First-principles data

1. Ba2BiScO6 [Fm-3m], (311) surface: r2SCAN ionization potential 4.31 eV
2. NiCu₁₁Ge₃Sb [P2₁/m]: HSE06 calculated density 8.71 g/cc, formation energy with respect to competing phases 32 meV per atom
3. YCo₄B₄ [P4₂/n]: r2SCAN calculated density 6.78 g/cc, formation energy with respect to competing phases -21 meV per atom, cohesive energy (E_coh) 5.75 eV atom⁻¹, Fermi-level density of states 0.29 per eV per atom
4. WNiBe [Imma]: r2SCAN formation energy per atom -0.23 eV atom⁻¹
5. Zr₂Ru₃In₂ [I4/mmm]: r2SCAN cell volume per atom 17.8 A^3/atom
6. chalcopyrite ZnSiP2 [I-42d]: r2SCAN calculated density 3.41 g/cc, formation energy with respect to competing phases -156 meV per atom, cohesive energy (E_coh) 3.63 eV atom⁻¹ [measured: density = 3.39 g/cm³ (X-ray)]
7. LuWO4Cl [P4/nmm]: r2SCAN calculated density 5.54 g/cc, formation energy with respect to competing phases 10 meV per atom, cohesive energy (E_coh) 6.35 eV atom⁻¹
8. CsLa3Hf4Sb2Te2O24 [P-3]: r2SCAN cell volume per atom 15.5 A^3/atom
9. HfTaC₂ [P4/nmm], (110) surface: RPBE RPBE adsorption energy of H 0.01 eV
10. Ba2CdAs2 [Pnma]: r2SCAN K_0 33 GPa
11. Ca2YNiGa3 [Imm2]: PBEsol K_0 51 GPa
12. FrLi₃Al₈Sb₄Te₈ [I4̄m2]: r2SCAN+D4 net magnetic moment μ 0.00 μB per atom